| Crystal | Symmetry | Functional | Bulk modulus [GPa] |
|---|---|---|---|
| Ta3MoS6 | P6322 | r2SCAN+D4 | 120 |
| NiAgAl | P4mm | DFT-r2SCAN | 139 |